Calculated properties

compound & symmetry & case & method & result \\
\hline
Co3GeSi & Cmcm & -0.8% biaxial strain in the (001) plane & WC & density of states within about 0.2 eV of the Fermi level 0.590 states/eV per atom; spin polarisation near the Fermi level -8.97 %; largest spin moment on one atom 0.550 μB \\
C1 Ta1 & No. 194 & starting prototype: wurtzite & LDA & density of states within about 0.2 eV of the Fermi level 0.408 states/eV per atom; mean Fermi velocity 6.447 10⁵ m/s; energy relative to the rocksalt structure 232.0 meV/atom \\